Calculated properties

compound & space group & method & elastic modulus C$_{13}$ [GPa] & elastic modulus C$_{33}$ [GPa] & elastic modulus C$_{44}$ [GPa] \\
\hline
CsKBr$_{2}$ & R$\bar{3}$m & PBE & 8.97 & 17.76 & 8.71 \\